With HSE06, we obtain for CaHf2Ir2 (Fmmm) a DOS within ~0.4 eV of EF of 0.503 states/eV per atom.

Calculations on MnZn2CoSe4 (P-42m) with PBEsol (remark: doubtful) yield a DOS within ~0.4 eV of EF of 0.477 states/eV per atom, a degree of spin polarisation around EF of 95.34 %, an isotropic shear modulus μ (Hill approximation) of 19.19 GPa, a modulus of elasticity (Hill average) of 47.69 GPa, a highest Gamma-point phonon wavenumber of the calculated cell of 278.3 cm-1 and a highest spin magnetic moment among all atomic sites of 3.341 μ_B.